DFT results

When neutral Vac_C (site 3 of 3) in Hf₃Ti₂C₅ (space group #71) (30-atom cell, from the pure elements) is calculated with DFT-PBEsol, the formation enthalpy is 0.5 eV.
When Cs2Rb2Cd4Sb3As (space group I4mm) is calculated with PBEsol+D3(BJ) (remark: doubtful: it includes the strain energy of another functional's geometry), the formation energy per atom is -0.4 eV per atom.
When Ni_Cd in chalcopyrite CdSiAs₂ (1 in 8) is calculated with PBEsol+DMFT, the largest screened d-shell local moment in the paramagnetic phase is 0.558 μ_B and the instantaneous d-shell moment (maximum over sites) is 1.036 μ_B.
We ran DFT-HSE06 on ScAuIn(112̄0) (space group #187) (11.6 Å film) and found that its WF is 4.2 eV.
When Rh₃NiGa₂(112̄0) (space group #164) (8.4 Å film) is calculated with DFT-PBEsol, the surface energy per unit area is 2.0 J/m2.
When MgY₂Te₄(010) (space group #12) (8.5 Å film) is calculated with DFT (LDA) (remark: doubtful: it includes the strain energy of another functional's geometry), the surface energy per unit area is 0.6 J/m2.
When Se substituting for N in Ba3NF3 (space group P21/m) (1 in 4) is calculated with DFT-HSE06, the calculated widest band gap in the vicinity of the Fermi level is 1.306 eV, the calculated gap between the highest occupied and lowest unoccupied levels is 0.276 eV, the total magnetic moment per cell is 1 μ_B and the largest single-site spin moment (m_max) is 0.029 μ_B.
We ran WC on a neutral Zr vacancy (site 3 of 3) in YZr5N6 (space group C2/m) (36-atom cell) and found that its average DOS within approximately ±0.4 eV of the Fermi level is 0.249 states/eV per atom.
When a neutral Pd interstitial in La2Pd3NiGa2 (space group P3m1) (32-atom cell) is calculated with DFT-r2SCAN (remark: doubtful: a label or description may not fit the structure that was computed), the average DOS within approximately ±0.4 eV of the Fermi level is 0.572 states/eV per atom.
When CaAu₃Sn₃(010) (space group #11) (9.4 Å film) is calculated with DFT-HSE06 (remark: doubtful: it includes the strain energy of another functional's geometry), the surface energy per unit area is 0.6 J/m2.
We ran HSE12+SOC on a (100) film of Sr₂ZnPAs (about 14 Å thick (on the ordered crystal's own axes), with N for the outermost P) and found that its IP is 3.1 eV.
We ran rMGGAC on KLiMgO₂(110) (space group #12) (9.5 Å film) and found that its EA is 1.0 eV.
When neutral Hᵢ in Mg₆TiO₈ (space group #225) (30-atom cell, from the pure elements) is calculated with r2SCAN+rVV10, the formation enthalpy is 1.7 eV.
When H_O in tistarite (Ti₂O₃) (16.7% H) is calculated with r2SCAN+rVV10 (remark: doubtful: the average over energy may be far from the value at the Fermi level itself, and can even change the other way), the average DOS within approximately ±0.4 eV of the Fermi level is 0.496 states/eV per atom.
When TaNbC₂(112̄0) (space group #160) (9.3 Å film) is calculated with DFT-HSE06, the average DOS within approximately ±0.2 eV of the Fermi level is 0.202 states/eV per atom.
When a neutral K vacancy (8-fold site) in K2As3 (space group Fmmm) (30-atom cell, K-rich) is calculated with DFT-HSE06 (remark: doubtful: it includes the strain energy of another functional's geometry), the formation enthalpy is 1.9 eV.
We ran r2SCAN+SOC on Ru₂Al₃ (space group #139) and found that its average DOS within approximately ±0.4 eV of the Fermi level is 0.306 states/eV per atom.
When neutral Vac_H in Ca₂NH (space group #166) (28-atom cell) is calculated with PBEsol+SOC, the total magnetic moment per cell is 1.002 μ_B and the largest single-site spin moment (m_max) is 0.022 μ_B.
When YCu₂Ga₂ (space group #69) is calculated with DFT (LDA), the calculated band gap E_g is 0.0 eV.
We ran SevenNet-l3i5 (machine-learned potential) on Ba2CaCu2ZnO6 (space group P4/mmm) and found that its formation energy per atom is -1.8 eV per atom.
When Ca_Mg in MgVO₂ (space group #141) (1 in 8) is calculated with HLE17, the total magnetic moment per cell is 0.007 μ_B and the largest single-site spin moment (m_max) is 2.699 μ_B.
When TaNb₇P₈ (space group #35) is calculated with DFT-HSE06, the average DOS within approximately ±0.4 eV of the Fermi level is 0.146 states/eV per atom.
We ran DFT-r2SCAN on CuFe₄Pd₂Ni (space group #123) and found that its average DOS within approximately ±0.4 eV of the Fermi level is 0.639 states/eV per atom, its spin polarisation in the vicinity of the Fermi level is -56.21 % and its largest single-site spin moment (m_max) is 3.030 μ_B.
We ran DFT-r2SCAN on Pd_Ni (site 1 of 5) in VNi₁₄Ga (space group #123) (1 in 28) (remark: doubtful) and found that its average DOS within approximately ±0.4 eV of the Fermi level is 1.028 states/eV per atom, its spin polarisation in the vicinity of the Fermi level is -60.93 %, its total magnetic moment per cell is 12.26 μ_B and its largest single-site spin moment (m_max) is 0.925 μ_B.
We ran rVV10 on S_Ge in GeAs₂Te₄ (space group #166) (1 in 4) and found that its substitution energy E_sub is 1.0 eV.
We ran DFT-HSE06 on MgCdSeTe(112̄0) (space group #160) (4.4 Å film) and found that its calculated minimum direct band gap is 3.332 eV.
We ran DFT-r2SCAN on Rb(001) (space group #139) (16.0 Å film) and found that its mean nearest-neighbor separation is 4.982 Å, its slab thickness between the outermost nuclei is 13.96 Å and its shortest interatomic distance d_min is 4.959 Å.
We ran r2SCAN+D3(BJ)-ATM on SrRh₂Zn₂(100) (space group #139) (10.6 Å film) and found that its average DOS within approximately ±0.2 eV of the Fermi level is 0.579 states/eV per atom.
We ran OFR2 on Ti2IrRh9 (space group P4/mmm) and found that its average DOS within approximately ±0.4 eV of the Fermi level is 0.906 states/eV per atom.
When the (110) surface of NbIr4Al5 (space group P4/mmm) (6.3 Å film) is calculated with DFT-r2SCAN, the mean nearest-neighbor separation is 2.556 Å, the slab thickness between the outermost nuclei is 4.468 Å and the shortest interatomic distance d_min is 2.483 Å.
We ran DFT-HSE06 on CdAc₂O₄ (space group #69) and found that its average volume per atom is 17 Å³/atom.
We ran WC on a (001) film of Au₆Cu₅In (about 13 Å thick ({110} on the underlying cubic axes), with Ni for the outermost Au) and found that its WF is 4.6 eV.